DFT results

formula	case	theory	remark	result
HfO2 in the polar orthorhombic Pca2_1 phase	(101) orientation, -1% biaxial strain, uniform P reversal, polar ↔ spacer layer exchange	DFT-PBEsol	the same calculation in r2SCAN+rVV10 missed its lab check; real films switch at far lower fields	ideal coercive field from the steepest point of the switching energy profile, forward 13.7 MV/cm; intrinsic Ec from the steepest slope of the path (backward) 13.6 MV/cm
SiH3(NMe2) adsorbed on amorphous SiO2 with 4.1 OH per nm²	molecular adsorption, coverage 0.69 nm⁻²	HSE06-D3//r2SCAN+rVV10	the same calculation in r2SCAN+rVV10 missed its lab check; one small patch, and a learned potential made the glass; the surface is metastable, as it has a lower form	E_ads (negative for stable adsorption) -0.88 eV
substitutional sulfur impurity on a host site 0.7 Å below the stepped (211) face of iridium	S moves off-site on relaxation	r2SCAN+rVV10 on rescaled rev-vdW-DF2 geometries	the same calculation in rev-vdW-DF2 missed its lab check on pure metals; metastable, as the impurity lies lower away from the site	energy to replace one iridium atom with sulfur, using gaseous H2S minus H2 as the source and solid iridium as the sink -0.32 eV; seg. energy (ref. like site at depth 4.6 Å, negative favors this site) -3.03 eV
elemental silicon	Au_Si-H_i complex, charge +1, spin 1/2, about C1 symmetry, nucleus: Au with 1 H at 1.73 Å and 4 Si at 2.36 to 2.60 Å, part of the defect, 2.49 Å from the atom with the most spin	DFT-HSE06	transition-metal guests' couplings missed their lab check; rough, as it's sensitive to the k-mesh	A(¹⁹⁷Au) principal value (smallest in magnitude) 4.77 MHz; intermediate-magnitude principal value of the ¹⁹⁷Au hyperfine tensor -48.8 MHz; largest-magnitude principal value of the ¹⁹⁷Au hyperfine tensor -50.6 MHz; core-polarization part of the isotropic ¹⁹⁷Au hyperfine coupling -2.83 MHz
oxidation of the Ge–Si bond in Ge(OSiH3)2(SiH3)-SiH3 (a cluster model of native-oxide-covered SiGe) by aqueous H2O2	3 additional explicit waters, etchant concentration 1 mol L⁻¹, via a stepwise oxidation mechanism, not the lowest route located	PBE0-D3(BJ)/SMD//B3LYP-D4	this method missed its lab check; ωB97M-V's barriers for Ge and SiGe are far above those from measured etch rates	Gibbs free energy of activation ΔG‡ at 25 °C for the greatest climb from the reactants or any previously reached minimum 94.5 kJ mol⁻¹
chlorine-terminated Si(001)-2×1 surface	reaction GeH4(g) + Cl* → H* + GeH3Cl(g) (exchange with a surface group; the two bonds swap partners) at a surface Ge atom next to Si, 2.36 nm² supercell	ωB97M-V//r2SCAN+rVV10	not checked against measurements	E_ads before reaction (negative = bound) -0.16 eV; E(separated products) − E(separated reactants) -0.02 eV; reaction energy excluding product desorption (separated reactants to adsorbed products) -0.15 eV; desorption energy of the gas-phase product 0.13 eV
rutile germanium oxide	Ga_Ge-H_i complex, charge 0, C1 symmetry, local vibrational mode: the 3rd highest of 3, a bend or wag of H across its bond to O	HSE06 at r2SCAN's lattice	may lie within the host's longitudinal optical band	harmonic frequency ω 881 cm-1
low-density a-InGaZnO4 model with ρ = 5.53 g·cm⁻³	O atom (neighbours Ga at 1.83 Å (which has 4 O), Zn at 1.93 Å (4 O), Zn at 1.94 Å (4 O); 2.43 Å from the defect) at interstitial H (charge -1; as H on metal; nearest metals Ga at 1.6 Å, In at 2.5 Å, In at 2.5 Å, Zn at 2.6 Å and Ga at 2.6 Å)	r2SCAN ΔSCF	not checked against measurements; a learned potential made the glass; usually not the lowest form at this charge; without the cell's charged background, about 0.2 eV higher per unit of positive charge	core-electron binding energy shift ΔCEBE of O 1s from the O mean in the defect-free film -0.63 eV